DFT results

r2SCAN run on As replacing Si at the (114)[11̄0] STGB in C11b WSi₂, substitutional at a Si site 1.9 Å from the GB plane, one solute per 0.82 nm² (remark: not checked against measurements) finished: solute binding energy relative to a substitutional site in bulk WSi₂, negative if bound = -0.68 eV